r2SCAN on HSE06 geometries gives the chlorine-hafnium pair (ClO–HfZr) in baddeleyite (zirconium oxide) (charge 0, spin 1/2, on the O site with 3 Zr at a mean 2.09 Å, about C1 symmetry, nucleus: Zr with 7 O at 2.03 to 2.32 Å, 4.02 Å from the atom with the most spin) (remark: not checked against measurements) an e²qQ/h (⁹¹Zr) of -26.8 MHz.